Calculated properties

monoclinic W4SnS10 (Cm), two-dimensional (2D) nanosheet, layer count 2 | r2SCAN+D3(BJ) (remark: doubtful) | ionization energy 5.64 eV
rhombohedral Sb2STe2 (R-3m), two-dimensional (2D) nanosheet, layer count 2 | r2SCAN+D3(BJ) | ionization energy 4.92 eV
orthorhombic RbAuSe (100) surface (Cmcm), film thickness 10.1 Å | DFT (r2SCAN) | ionization energy 4.32 eV
tetragonal Ga3Al2N2P3 (100) surface (I-4m2), film thickness 7.2 Å | r2SCAN+D3(BJ) | ionization energy 4.96 eV
hexagonal Ga2AlSb3 (10-10) surface (P63mc), film thickness 11.2 Å | hybrid DFT (HSE06) | ionization energy 4.96 eV
CsCuS (Cmcm), (100) surface, 5.3 Å film | r2SCAN+SOC | ionization energy 2.15 eV
tetragonal CdSn4Se5 (100) surface (I4/m), film thickness 9.3 Å | DFT (r2SCAN) | ionization energy 4.49 eV
tetragonal Cs2SnCl3Br (100) surface (I4mm), film thickness 13.7 Å | DFT-PBEsol | ionization energy 4.39 eV